DFT results

lanthanum nitride (LaN2) (space group I4/mmm, no. 139), neutral N vacancy, 24-atom supercell, La-rich conditions by PBEsol => E_f -1.47 eV
lithium tin arsenide (LiSnAs) (space group R-3m, no. 166), neutral Sn-on-As antisite, 24-atom supercell, elemental reference states by r2SCAN (remark: doubtful) => E_f 1.19 eV
L12 Au3Cu, Sc at the Au position, substitution level 1/24 by r2SCAN+D3(BJ)-ATM => electronic DOS in a window of about ±0.4 eV centered on the Fermi energy 0.315 states/eV per atom
ordered Pt2Ge0.5Si0.5 (space group P4/mmm, no. 123), Sn at the Ge position, substitution level 1/4 by LDA => electronic DOS in a window of about ±0.4 eV centered on the Fermi energy 0.280 states/eV per atom